DFT results

When monoclinic CsAgScCl6 [C2, no. 5] is calculated with r2SCAN+rVV10, the electron effective mass along a direction 7° from [101] is 5.1 m_0, the electron effective mass along [010] is 7.5 m_0 and the effective electron mass m*e (∥ [10−1]) is 24 m_0.
We ran r2SCAN meta-GGA on monoclinic Na3Pr(BO3)2 [P2_1/c, no. 14] and found that its me* at 8° from the ab-plane normal is 0.53 m_0, its electron effective mass me* at 8° from a is 0.56 m_0 and its electron effective mass along [010] is 0.59 m_0.
When orthorhombic Sr2MnZrS5 [Cmc2_1, no. 36] is calculated with r2SCAN meta-GGA, the electron m* (∥ a) is 0.28 m_0, the electron effective mass me* along the c direction is 1.3 m_0 and the electron effective mass along [010] is 8.8 m_0.
We ran r2SCAN meta-GGA on PbPtO2 [Imma] and found that its electron m* (∥ a) is 0.56 m_0, its electron effective mass me* along the c direction is 0.71 m_0 and its electron effective mass along [010] is 1.8 m_0.
When laurionite (Pb(OH)Cl) is calculated with r2SCAN meta-GGA, the electron effective mass along [010] is 0.53 m_0, the electron m* (∥ a) is 1.1 m_0 and the electron effective mass me* along the c direction is 3.0 m_0.
When triclinic CaCr(CO3)2 [P-1, no. 2] is calculated with r2SCAN+U, the electron effective mass me* at 8° from a is 2.5 m_0 and the me* at 18° from the ab-plane normal is 11 m_0.
We ran r2SCAN meta-GGA on rhombohedral CmBN2 [R-3c, no. 167] and found that its me* (∥ ab) is 1.4 m_0 and its electron effective mass me* along the c direction is 1.1 m_0.
We ran r2SCAN meta-GGA on orthorhombic PbB4O7 [Pmn2_1, no. 31] and found that its electron effective mass me* along the c direction is 0.64 m_0, its electron m* (∥ a) is 0.67 m_0 and its electron effective mass along [010] is 0.68 m_0.